Simulation summary

We ran r2SCAN on monoclinic Ca1 Sc1 Se4 Y2 (P2/m, No. 10) and found that its elastic constant (C46) is 24.1 GPa.
We ran r²SCAN+rVV10 on triclinic Rb1 S1 Se2 Sn1 (P-1, No. 2) and found that its elastic constant (C44) is 9.7 GPa, its elastic constant (C55) is 19.7 GPa, its elastic constant (C66) is 9.8 GPa, its elastic constant (C14) is -1.4 GPa, its elastic constant (C15) is -1.7 GPa and its elastic constant (C16) is 2.4 GPa.
We ran r2SCAN on monoclinic Au5 Sn2 Sr2 (C2/m, No. 12) and found that its elastic constant (C46) is -7.7 GPa.
When tetragonal Al3 Au4 Sr2 Zn1 (P-4m2, No. 115) is calculated with r2SCAN, the elastic constant (C11) is 124 GPa, the elastic constant (C12) is 40.4 GPa, the elastic constant (C13) is 72.5 GPa, the elastic constant (C33) is 104 GPa, the elastic constant (C44) is 25.6 GPa and the elastic constant (C66) is 15.4 GPa.
When rhombohedral Ag1 Pd2 Sc4 (R-3m, No. 166) is calculated with r2SCAN, the elastic constant (C11) is 118 GPa, the elastic constant (C12) is 87.2 GPa, the elastic constant (C13) is 67.6 GPa, the elastic constant (C33) is 121 GPa, the elastic constant (C44) is 37.3 GPa and the elastic constant (C14) is 4.6 GPa.
We ran r²SCAN+rVV10 on tetragonal Al1 In1 Mg1 Te4 (I-4, No. 82) and found that its elastic constant (C11) is 42.5 GPa, its elastic constant (C12) is 22.7 GPa, its elastic constant (C13) is 23.8 GPa, its elastic constant (C33) is 43.6 GPa, its elastic constant (C44) is 22.9 GPa and its elastic constant (C66) is 22.7 GPa.
We ran r2SCAN on LiNb3O8 (C2/c) and found that its elastic constant (C11) is 187 GPa, its elastic constant (C12) is 69.6 GPa, its elastic constant (C13) is 78.1 GPa, its elastic constant (C22) is 165 GPa, its elastic constant (C23) is 57.8 GPa and its elastic constant (C33) is 207 GPa.
When monoclinic Al7 Ca3 Pd4 (C2/m, No. 12) is calculated with r2SCAN, the elastic constant (C11) is 145 GPa, the elastic constant (C12) is 57.0 GPa, the elastic constant (C13) is 55.7 GPa, the elastic constant (C22) is 158 GPa, the elastic constant (C23) is 67.1 GPa and the elastic constant (C33) is 128 GPa.
When monoclinic Ba1 Co2 O7 Sn2 (C2/m, No. 12) is calculated with r²SCAN+U, the elastic constant (C11) is 287 GPa, the elastic constant (C12) is 112 GPa, the elastic constant (C13) is 99.5 GPa, the elastic constant (C22) is 282 GPa, the elastic constant (C23) is 101 GPa and the elastic constant (C33) is 255 GPa.
We ran r²SCAN+rVV10 on monoclinic Ir1 S1 Te2 Y4 (P2/m, No. 10) and found that its elastic constant (C11) is 115 GPa, its elastic constant (C12) is 45.1 GPa, its elastic constant (C13) is 49.4 GPa, its elastic constant (C22) is 125 GPa, its elastic constant (C23) is 50.5 GPa and its elastic constant (C33) is 115 GPa.
When tetragonal Au1 In8 Mg2 (P4/mmm, No. 123) is calculated with r2SCAN (remark: elastically unstable), the elastic constant (C11) is 65.3 GPa, the elastic constant (C12) is 39.5 GPa, the elastic constant (C13) is 43.1 GPa, the elastic constant (C33) is 61.1 GPa, the elastic constant (C44) is -1.1 GPa and the elastic constant (C66) is 9.0 GPa.
We ran r²SCAN+rVV10 on K3Na2SnP3 (Cmce) and found that its elastic constant (C44) is 12.9 GPa, its elastic constant (C55) is 9.6 GPa and its elastic constant (C66) is 22.7 GPa.
We ran r2SCAN on orthorhombic As2 Ca1 (Pnma, No. 62) and found that its elastic constant (C44) is 39.4 GPa, its elastic constant (C55) is 26.2 GPa and its elastic constant (C66) is 35.8 GPa.
When orthorhombic Pd3 Pt2 Zn1 (Cmmm, No. 65) is calculated with r2SCAN, the elastic constant (C44) is 68.3 GPa, the elastic constant (C55) is 86.4 GPa and the elastic constant (C66) is 93.2 GPa.
We ran r²SCAN+U on trigonal Cr1 La1 O6 Te1 (P-31c, No. 163) and found that its elastic constant (C11) is 261 GPa, its elastic constant (C12) is 125 GPa, its elastic constant (C13) is 97.7 GPa, its elastic constant (C33) is 185 GPa, its elastic constant (C44) is 61.2 GPa and its elastic constant (C15) is 24.5 GPa.
When AgBSe2 (Cc) is calculated with r2SCAN, the elastic constant (C46) is -12.4 GPa.